First-principles data

We ran ωB97X-D3(BJ) on gaseous SF5Br⁺ (doublet, cation of: bromopentafluorosulfur) and found that its zero point energy (ZPE) is 0.511 eV, its lowest vibrational frequency in the harmonic approximation is 124 cm⁻¹ and its highest ν_harm is 1008 cm⁻¹.

We ran ωB97X-D3(BJ) on gaseous Ru(CO)(CNMe)⁻ (doublet, anion of: carbonyl(methyl isocyanide)ruthenium) and found that its zero point energy (ZPE) is 1.481 eV.

When gaseous Sb(NH2)⁺ (doublet, cation of: amidoantimony) is calculated with ωB97X-D3(BJ), the zero point energy (ZPE) is 0.676 eV.

When gaseous GaMe⁺ (doublet, cation of: methylgallium) is calculated with ωB97X-D3(BJ), the zero point energy (ZPE) is 0.934 eV, the lowest vibrational frequency in the harmonic approximation is 349 cm⁻¹ and the highest ν_harm is 3207 cm⁻¹.

When gaseous Al(tBu)3⁻ (doublet, anion of: tris(tert-butyl)aluminium) is calculated with ωB97X-D3(BJ), the zero point energy (ZPE) is 9.884 eV.

We ran ωB97X-D3(BJ) on gaseous BMe2(StBu) (name: (tert-butanethiolato)dimethylborane) and found that its zero point energy (ZPE) is 5.525 eV.

When gaseous WOBr (name: bromooxotungsten) is calculated with ωB97X-D3(BJ), the zero point energy (ZPE) is 0.089 eV.

We ran ωB97X-D3(BJ) on gaseous MoHF2 (name: difluorohydridomolybdenum) and found that its zero point energy (ZPE) is 0.260 eV.

When gaseous InMe(NHMe)⁺ (singlet, cation of: methyl(methylamido)indium) is calculated with ωB97X-D3(BJ), the zero point energy (ZPE) is 2.457 eV.

When gaseous ZnEt(SMe)⁺ (doublet, cation of: ethyl(methanethiolato)zinc) is calculated with ωB97X-D3(BJ), the zero point energy (ZPE) is 2.808 eV.

When gaseous ZnEt(NH2)⁺ (doublet, cation of: amido(ethyl)zinc) is calculated with ωB97X-D3(BJ), the zero point energy (ZPE) is 2.422 eV.

We ran ωB97X-D3(BJ) on gaseous GaMe2(OAc)⁺ (doublet, cation of: (acetato)dimethylgallium) and found that its zero point energy (ZPE) is 3.322 eV.